Calculated properties

ZrNiGe [P63mc] by r2SCAN → density of states within about 0.2 eV of the Fermi level 0.249 states/eV per atom
Ba3Au2In7 [C2/m, No. 12], neutral vacancy on the barium sublattice (20-fold site), 36 atoms/cell by r2SCAN → density of states within about 0.4 eV of the Fermi level 0.457 states/eV per atom
Ir4CuAl3 [Fmmm, No. 69] by HSE06 → calculated band gap 0.00 eV
(010)-oriented Sc2CoSiGe surface [C2/m, No. 12], t_film = 3.9 Å by LDA → work function 4.05 eV
Mo8Cr [I4/mmm], (100) surface, 9.3 Å film by PBEsol → work function 4.18 eV
MgCd2ZnTe4 [R3m, No. 160] by HSE06 → calculated widest gap near the Fermi level 1.851 eV, calculated gap between filled and empty levels 1.851 eV
Cu8P [I4/mmm, No. 139] by PBEsol → volume 11.4 Å³ per atom
Ti5WRu6 [Immm, No. 71] by PBEsol → lowest optical phonon at the zone centre (negative if imaginary) 122.7 cm⁻¹
Pt5PdCu4 [P4/mmm, No. 123] by HISS (remark: doubtful) → density of states within about 0.2 eV of the Fermi level 0.495 states/eV per atom
Sr2CdAs2 [Cmc21], Sn substituting for As (6-fold site), 1 in 12 by PBEsol+D3 (remark: doubtful: the moment doesn't fit the electron count, so bands are partly filled on this k-mesh) → calculated widest gap near the Fermi level 0.394 eV, calculated gap between filled and empty levels 0.000 eV
CaMgCu [P4/nmm] by r²SCAN+SOC → energy of formation -0.08 eV per atom
CuCoCl3Br [P1, No. 1] by HSE12 → net moment 0.67 μB per atom
(100)-oriented Cd3Hg2SeTe4 surface [Imm2, No. 44], t_film = 4.6 Å by HSE06 → calculated smallest direct gap 2.188 eV
SnGe2STe2 [P3m1, No. 156], neutral vacancy on the sulfur sublattice, pure-element reservoirs, 24-atom supercell by MACE-MPA-0 (machine-learned potential) → defect formation energy 1.37 eV
La6PtMg2 [P-62m] by PBEsol → volume 30.2 Å³ per atom
SrHfO3 [R-3, No. 148], neutral vacancy on the oxygen sublattice, 30 atoms/cell by evGW0@r²SCAN → calculated gap between filled and empty levels 3.133 eV
Cu2Sb-type MnAlGe [P4/nmm], (100) surface, 3.8 Å film by PBEsol → surface energy 1.62 J/m²
(100)-oriented LaCo2AsN surface [Cmcm, No. 63], t_film = 5.6 Å by r2SCAN → work function 3.72 eV
EuTiO3Cl, (100) slab, thickness: approx. 9 Å by r2SCAN → electron affinity 5.76 eV
TiVS3 [P2_1/m, No. 11] by MACE-MPA-0 (machine-learned potential) (remark: without LO-TO splitting) → top optical phonon 384 cm⁻¹
Ag2Ta2Se5S [Cm, No. 8] by MS-PBEl (remark: doubtful: it includes the strain energy of another functional's geometry) → energy of mixing from AgTaS3 and AgTaSe3 in the Cmcm structure 4.923 meV/atom
CdZn3STe3 [Pmm2, No. 25], neutral sulfur-on-tellurium antisite (next to 1 Cd and 3 Zn), pure-element reservoirs, 32-atom supercell by LDA (remark: doubtful: it includes the strain energy of another functional's geometry) → defect formation energy -0.76 eV
Ti3TaAl8 [Amm2, No. 38], niobium dopant on a titanium site (site 1 of 3), 1-in-9 replacement by r2SCAN → density of states within about 0.4 eV of the Fermi level 0.396 states/eV per atom
NbMoSi [Pnma], (001) surface, 16.1 Å film by SCAN+rVV10 → work function 4.56 eV